DFT results

compound	symmetry	case	theory	result
rhombohedral NiRh3	R-3m, rhombohedral	-	MACE-MPA-0 (machine-learned potential)	enthalpy of formation 0.0 eV atom⁻¹
Al3In3N3P2As	P1	-	DFT-PBEsol	volume 17 Å3/atom
tetragonal WCu2MgN4	I-42m, tetragonal	-	DFT-HSE06	DOS near EF (about ±0.2 eV) 0.395 states/eV per atom
monoclinic ordered HgSe0.75S0.25	Cm, monoclinic	-	rev-vdW-DF2	median energy of optical excitations 3.452 eV; E − E(Pm ordering) 0.312 meV per atom; hole eff. mass (directional harmonic avg.) 0.622 m_0
monoclinic Ag2Sb2MnSe6	C2/m, monoclinic	using the Ag2Sb2MnS6 cell parameters	LDA+SOC	total magnetic moment per atom 0.3 μ_B/atom
Ta6IrRh	Pm-3	on the lattice of Mo6IrRh	HISS+SOC	theoretical E_gap 0.0 eV
YAlGeO5	Pbam	+3% biaxial strain in the (010) plane	DFT-HSE06	theoretical direct gap Eg,dir 5.702 eV
triclinic C10H12P2O4	P-1, triclinic	-	HISS+SOC	theoretical E_gap 5.2 eV